Computed values

* InSiTe3 in C2/m, hole-type charge carriers: r2SCAN + SOC (remark: The undoped crystal's own electrons and holes change the coefficient by 10 μV/K or more up to 10¹⁸ per cm³ at 600 K and up to 10¹⁹ at 900 K, and the second set's often at heavier doping and lower temperature too. Those values, of which some even have their sign reversed, hang on the gap, and on giving electrons and holes the same relaxation time. r2SCAN usually makes a gap too narrow. HSE06 gives these bands a gap of 0.91 eV) maximum PF/τ at room temperature 11 ×10¹⁰ W/(m K² s), maximum PF/τ at 600 K 23 ×10¹⁰ W/(m K² s), maximum PF/τ at 900 K 30 ×10¹⁰ W/(m K² s)
* Cu2ZnSnS4 in I-42m, electrons: r2SCAN + SOC (remark: The undoped crystal's own electrons and holes change the coefficient by 10 μV/K or more up to 10¹⁸ per cm³ at 600 K and up to 10¹⁹ at 900 K, and the second set's often at heavier doping and lower temperature too. Those values hang on the gap, and on giving electrons and holes the same relaxation time. r2SCAN usually makes a gap too narrow. HSE06 gives these bands a gap of 1.16 eV) (S²σ/τ)_max at room temperature subject to abs(S) ≥ 100 μV/K 1.2 ×10¹⁰ W/(m K² s), (S²σ/τ)_max at T = 600 K subject to abs(S) ≥ 100 μV/K 4.4 ×10¹⁰ W/(m K² s), (S²σ/τ)_max at T = 900 K subject to abs(S) ≥ 100 μV/K 23 ×10¹⁰ W/(m K² s)